Simulation summary

We ran DFT-r2SCAN on ZnMoN₂ (zinc molybdenum nitride) (P6₃/mmc) and found that its average Zn Bader charge is 1.26 e, its average Mo Bader charge is 1.71 e and its average N Bader charge is -1.48 e.

When C6H16BrN (P21) is calculated with r²SCAN+rVV10, the NN H–N separation is 1.04 Å, the NN C–H separation is 1.09 Å and the NN H–Br separation is 2.26 Å.

When Ba1 S4 Sb2 (P2₁/c) is calculated with r²SCAN+rVV10, the NN Sb–S separation is 2.41 Å and the NN Ba–S separation is 3.12 Å.

When the Ca-Pd-Zn compound Ca₂Pd₃Zn (R3̄m) is calculated with DFT-r2SCAN, the PDOS(EF) of calcium 3d orbitals per eV per atom of Ca is 0.22, the PDOS(EF) of palladium 4d orbitals per eV per atom of Pd is 0.11 and the PDOS(EF) of zinc 3d orbitals per eV per atom of Zn is 0.008.